Calculated properties

ordered W$_{0.5}$Mo$_{0.5}$N [Pmc2$_1$, orthorhombic], -1.5% (100) biaxial strain by DFT-PBE -> electronic density of states near the Fermi level (within about 0.2 eV) 0.360 states/eV per atom
ThSi [P6$_3$/mmc, hexagonal] by DFT-r2SCAN -> electronic density of states near the Fermi level (within about 0.2 eV) 0.198 states/eV per atom, average v$_F$ 3.360 10⁵ m/s
Ba$_2$SnPbO$_6$ [P4/mmm, tetragonal] by DFT (LDA) (remark: doubtful) -> electronic density of states near the Fermi level (within about 0.2 eV) 0.054 states/eV per atom
ZrV$_2$N$_3$ [I4/mmm, tetragonal] by DFT-r2SCAN -> electronic density of states near the Fermi level (within about 0.2 eV) 0.616 states/eV per atom
WGe [P$\bar{6}$m2, hexagonal] by rSCAN -> electronic density of states near the Fermi level (within about 0.2 eV) 0.279 states/eV per atom, average v$_F$ 5.078 10⁵ m/s
simple cubic Sb by DFT-PBEsol -> electronic density of states near the Fermi level (within about 0.2 eV) 0.470 states/eV per atom, average v$_F$ 16.21 10⁵ m/s
YGa$_3$ [P6$_3$/mmc, hexagonal] by rVV10 (remark: doubtful) -> electronic density of states near the Fermi level (within about 0.2 eV) 0.252 states/eV per atom
TiS [R$\bar{3}$m, rhombohedral] by DFT-PBEsol -> electronic density of states near the Fermi level (within about 0.2 eV) 0.792 states/eV per atom
MoFeP$_2$ [P$\bar{3}$m1, trigonal] by SCAN -> electronic density of states near the Fermi level (within about 0.2 eV) 0.547 states/eV per atom, average v$_F$ 3.347 10⁵ m/s
Ta2NbWRu4 [P4mm] by BLYP -> electronic density of states near the Fermi level (within about 0.2 eV) 0.942 states/eV per atom
Ti2V2CN [I-4m2] by DFT-PBEsol -> electronic density of states near the Fermi level (within about 0.2 eV) 0.607 states/eV per atom
Cd [Im-3m] by PW91 -> electronic density of states near the Fermi level (within about 0.2 eV) 0.423 states/eV per atom